Y2ZrN3 (P-3m1), neutral N vacancy by DFT-r2SCAN => total magnetic moment change ΔM upon vacancy formation 0.00 Bohr magnetons